First-principles data

Q: What does r2SCAN meta-GGA give for a H_O center in disilicon dinitride oxide (Cmc21)?
A: The nearest-neighbour H–Si distance, charge state -1 is 1.56 Å and the hydrogen displacement from the lattice site in the -1 charge state is 1.55 Å.